First-principles data

We ran r²SCAN with spin–orbit coupling + Boltzmann transport with a constant mean free path on La5Ru3Al2 (No. 199) (structure optimized with r2SCAN) (remark: the same calculation in r2SCAN missed its lab check) and found that its 295 K Hall concentration (unsigned, from the mean Hall coefficient) is 4.58 ×10²² cm⁻³ and its Hall mobility per nm of mean free path at 295 K is 0.432 cm²/Vs.
We ran HSE06 + Boltzmann transport with a constant mean free path on AuGa2 (Fm-3m) (r2SCAN structure) (remark: the same calculation in r2SCAN missed its lab check) and found that its 295 K Hall concentration (unsigned, from the mean Hall coefficient) is 35.0 ×10²² cm⁻³ and its Hall mobility per nm of mean free path at 295 K is 0.170 cm²/Vs.
We ran r²SCAN with spin–orbit coupling + Boltzmann transport with a constant mean free path on Chevrel phase InMo6Se8 (structure optimized with r2SCAN) (remark: the same calculation in r2SCAN missed its lab check) and found that its 295 K Hall concentration (unsigned, from the mean Hall coefficient) is 6.93 ×10²² cm⁻³ and its Hall mobility per nm of mean free path at 295 K is 0.198 cm²/Vs.
We ran LAK + Boltzmann transport with a constant mean free path on Hf2Ni (No. 140) (structure optimized with r2SCAN) (remark: the same calculation in r2SCAN missed its lab check) and found that its 295 K Hall concentration (unsigned, from the mean Hall coefficient) is 0.820 ×10²² cm⁻³ and its Hall mobility per nm of mean free path at 295 K is 2.35 cm²/Vs.
We ran LAK + Boltzmann transport with a constant mean free path on YNiGa4 (No. 63) (r2SCAN-optimized geometry with lattice parameters a < c < b) (remark: the same calculation in r2SCAN missed its lab check) and found that its 295 K Hall concentration (unsigned, from the mean Hall coefficient) is 2.57 ×10²² cm⁻³ and its Hall mobility per nm of mean free path at 295 K is 1.52 cm²/Vs.
We ran HSE06 + Boltzmann transport with a constant mean free path on Pd5HgSe (No. 123) (structure optimized with r2SCAN) (remark: the same calculation in r2SCAN missed its lab check) and found that its 295 K Hall concentration (unsigned, from the mean Hall coefficient) is 0.929 ×10²² cm⁻³ and its Hall mobility per nm of mean free path at 295 K is 2.30 cm²/Vs.
We ran HSE06 + Boltzmann transport with a constant mean free path on MnP-type NiSi (No. 62) (r2SCAN cell and atomic positions, with c > a > b) (remark: the same calculation in r2SCAN missed its lab check) and found that its 295 K Hall concentration (unsigned, from the mean Hall coefficient) is 6.70 ×10²² cm⁻³ and its Hall mobility per nm of mean free path at 295 K is 0.743 cm²/Vs.
We ran r²SCAN + Boltzmann transport with a constant mean free path on alpha-RhBi2 (r2SCAN cell and atomic positions, with c > a > b) (remark: this method missed its lab check; the bands' parts of the mean Hall coefficient nearly cancel, so unequal scattering could change even its sign; so anisotropic that a polycrystal's value can lie far from the mean) and found that its 295 K Hall concentration (unsigned, from the mean Hall coefficient) is 0.508 ×10²² cm⁻³ and its Hall mobility per nm of mean free path at 295 K is 2.09 cm²/Vs.